We ran PET-OMat-S (machine-learned potential) on RuCo6 (R-3m) and found that its bulk modulus B_0 is 186 GPa.

When I substituting for Te in Pt3Bi4Te2 (P31m) (1 in 6) is calculated with DFT (PBEsol), the density of states within about 0.4 eV of the Fermi energy is 0.448 states/eV per atom.

We ran PET-MAD-S 1.6 (machine-learned potential) on PtCu8 (I4/mmm) and found that its Voigt–Reuss–Hill shear modulus is 55.69 GPa, its Young's modulus (Voigt–Reuss–Hill average) is 148.1 GPa, its C11 is 240.8 GPa, its C12 is 75.02 GPa, its C13 is 120.5 GPa and its C33 is 189.1 GPa.

We ran HSE06 hybrid DFT on a neutral P self-interstitial in In5GaP5As (Pmm2) (24-atom supercell) and found that its theoretical widest band gap in the vicinity of the Fermi level is 0.948 eV and its theoretical HOMO-LUMO energy gap ΔE_HL is 0.000 eV.

We ran r2SCAN meta-GGA on the (001) surface plane of BaPt4Si4 (I4/m) (d_slab = 6.9 Å) and found that its E_vac − E_F is 4.08 eV.

We ran DFT (PBEsol) on MgPd5Al4 (P4/mmm) and found that its ΔE_f is -0.88 eV per atom.

We ran PET-OMat-S (machine-learned potential) on the (0001) surface of IrCo2Al4 (R-3m) (12.9 Å film) and found that its specific surface energy is 1.62 J m⁻².

We ran HISS on In3GaTe4 (R-3m) and found that its theoretical bandgap is 0.00 eV.

We ran EV93 on the (110) surface plane of Pt3Ni (Pmmm) (d_slab = 6.6 Å) and found that its E_vac − E_F is 4.82 eV.

We ran HSE06 hybrid DFT on the (10-10) surface plane of FeIrGa (P-62m) (d_slab = 4.1 Å) (remark: doubtful: it includes the strain energy of another functional's geometry) and found that its specific surface energy is 1.98 J m⁻².

When the (100) surface plane of Fe3Ni2 (Pmna) (d_slab = 8.0 Å) is calculated with HSE06 hybrid DFT, the density of states within about 0.2 eV of the Fermi energy is 0.434 states/eV per atom, the spin polarisation in the vicinity of the Fermi level is -41.39 % and the max. atomic spin moment m_s is 3.268 μB.

When the (100) surface of UMn4P2 (P42/mnm) (10.4 Å film) is calculated with HISS (remark: doubtful: it includes the strain energy of another functional's geometry), the specific surface energy is 2.34 J m⁻².

We ran r2SCAN meta-GGA on a P dopant on a Se site (site 1 of 2) in Y5PtSe4 (Fmmm) (site fraction 1/12) and found that its unit cell dimension a is 5.743 angstrom, its lattice constant b is 5.744 angstrom, its c-axis length is 29.18 angstrom, its average bond length at the dopant site (6 nearest neighbors) is 2.830 angstrom and its change in average atomic volume is -0.658 %.

When Ag3O (P-31m) is calculated with r2SCAN meta-GGA, the unit cell dimension a is 5.324 angstrom, the c-axis length is 4.968 angstrom, the theoretical density is 9.247 g/cm³, the nearest-neighbor distance averaged over all atoms is 2.302 angstrom and the mean nearest-neighbour (NN) distance of silver for a coordination number of 2 is 2.302 angstrom. Experimentally, it has a = 5.32, c = 4.95 Å.

When the (001) surface of ZrAu (P4/nmm) (12.6 Å film) is calculated with HSE06 hybrid DFT, the theoretical bandgap is 0.00 eV.

We ran HSE12s on a Bi dopant on an As site in Sr2CaNAs (Imma) (site fraction 1/8) and found that its theoretical widest band gap in the vicinity of the Fermi level is 1.060 eV and its theoretical HOMO-LUMO energy gap ΔE_HL is 1.060 eV.

We ran v2-sregTM on LaNi2Al3 (P6/mmm) and found that its density of states within about 0.4 eV of the Fermi energy is 0.652 states/eV per atom.

We ran DFT-LDA on the (10-10) surface plane of PtNi3 (R-3m) (d_slab = 6.8 Å) (remark: doubtful: it includes the strain energy of another functional's geometry) and found that its specific surface energy is 2.66 J m⁻².

When a Hg dopant on an In site (site 2 of 3) in YSc3In3N7 (Cm) (site fraction 1/9) is calculated with HLE17, the theoretical widest band gap in the vicinity of the Fermi level is 1.781 eV and the theoretical HOMO-LUMO energy gap ΔE_HL is 0.000 eV.

When P substituting for Te in Ag2TeI4 (I4/m) (1 in 4) is calculated with HSE06 hybrid DFT, the unit cell dimension a is 8.243 angstrom, the c-axis length is 7.868 angstrom, the average bond length at the dopant site (4 nearest neighbors) is 2.775 angstrom and the change in average atomic volume is -1.167 %.

We ran r2SCAN meta-GGA on a neutral Si vacancy defect in BaCu2Si (R-3m) (32-atom cell, chemical potentials of the pure elements) and found that its E_form is 2.66 eV.

We ran vdW-DF-cx on Ta3Pd (Pm-3n) and found that its ΔE_f is -0.15 eV per atom.

We ran BLYP on the (110) surface plane of LaZnAl (C2/m) (d_slab = 3.9 Å) (remark: doubtful: it includes the strain energy of another functional's geometry) and found that its specific surface energy is 0.98 J m⁻².

When the (11-20) surface plane of CsPbBiCl6 (P312) (d_slab = 14.6 Å) is calculated with r2SCAN meta-GGA, the theoretical E_g^dir is 3.916 eV.

When Mg3La2Pd2 (C2/m) is calculated with MACE-MPA-0 (machine-learned potential) (remark: without LO-TO splitting), the ω_max(Γ) is 231 cm⁻¹.

We ran DFT (PBEsol) on the (10-10) surface of LiAuH2 (R-3m) (9.1 Å film) (remark: doubtful) and found that its E_vac − E_F is 4.14 eV.

We ran r2SCAN meta-GGA on a neutral Sn-on-Ir antisite (5-fold site) in CaIr2Sn2 (P4/nmm) (30-atom cell) and found that its density of states within about 0.4 eV of the Fermi energy is 0.377 states/eV per atom.

When the (110) surface plane of anatase-type ZrO2 (I41/amd) (d_slab = 4.2 Å) is calculated with DFT (PBEsol), the specific surface energy is 1.80 J m⁻². Experiment gives ZrO2 (monoclinic, P21/c) a mean surface energy of 2.9 J/m² (surface enthalpy, hydrated surface, averaged over facets, calorimetry on nanoparticles).

We ran DFT (PBEsol) on ScMoC2 (P63/mmc) and found that its ΔE_f is -0.46 eV per atom.

When a neutral O vacancy defect (site 2 of 6) in ScZn3AlO6 (R3m) (33-atom cell, chemical potentials of the pure elements) is calculated with SevenNet-0 (machine-learned potential), the E_form is 4.50 eV.

We ran r2SCAN+D3(BJ) on the (010) surface plane of MgY2HfO6 (P21/c) (d_slab = 8.5 Å) and found that its theoretical E_g^dir is 3.669 eV.

When Rh substituting for Nb in palmierite-type Ba3Nb2O8 (R-3m) (1 in 4) is calculated with HSE12 (remark: doubtful), the theoretical widest band gap in the vicinity of the Fermi level is 3.158 eV.